Simulation summary

compound & symmetry & method & remark & result & experimental value \\
\hline
PbB$_2$Se$_4$ & P2$_1$/c & G0W0 with the Wannier-Mott model (from r2SCAN) & with the binding by the Wannier-Mott model & calculated optical energy gap from BSE on top of G0W0 2.22 eV; lowest zero-momentum exciton energy E$_X$ (G0W0/BSE) 2.24 eV & - \\
SnRbCl$_3$ & R3c & G0W0 with the Bethe-Salpeter equation (from r2SCAN) & - & calculated optical energy gap from BSE on top of G0W0 4.46 eV; lowest zero-momentum exciton energy E$_X$ (G0W0/BSE) 4.46 eV; calculated binding energy of the exciton associated with the optical gap 0.73 eV & - \\
BaB$_4$S$_7$ & Pmn2$_1$ & G0W0 with the Wannier-Mott model (from r2SCAN) & with the binding by the Wannier-Mott model & calculated optical energy gap from BSE on top of G0W0 4.13 eV; lowest zero-momentum exciton energy E$_X$ (G0W0/BSE) 4.13 eV & - \\
Al$_2$BeSiN$_4$ & I-42m & G0W0 with the Bethe-Salpeter equation (from r2SCAN) & - & calculated optical energy gap from BSE on top of G0W0 5.26 eV; lowest zero-momentum exciton energy E$_X$ (G0W0/BSE) 5.26 eV; calculated binding energy of the exciton associated with the optical gap 0.25 eV & - \\
Li$_4$SeO$_5$ & C2/c & G0W0 with the Bethe-Salpeter equation (from r2SCAN) & estimated for the indirect exciton, with the direct one at 5.05 eV & calculated optical energy gap from BSE on top of G0W0 4.92 eV & - \\
TiMg$_4$N$_4$ & P-1 & G0W0 with the Bethe-Salpeter equation (from r2SCAN) & estimated for the indirect exciton, with the direct one at 2.96 eV & calculated optical energy gap from BSE on top of G0W0 2.81 eV & - \\
In$_2$SrP$_2$ & P6$_3$/mmc & G0W0 with the Wannier-Mott model (from r2SCAN) & with the binding by the Wannier-Mott model & calculated optical energy gap from BSE on top of G0W0 1.03 eV; lowest zero-momentum exciton energy E$_X$ (G0W0/BSE) 1.03 eV & - \\
thortveitite-type In$_2$Ge$_2$O$_7$ & - & G0W0 with the Bethe-Salpeter equation (from r2SCAN) & - & calculated optical energy gap from BSE on top of G0W0 4.29 eV; lowest zero-momentum exciton energy E$_X$ (G0W0/BSE) 4.29 eV; calculated binding energy of the exciton associated with the optical gap 0.28 eV & band gap = 4.43 eV \\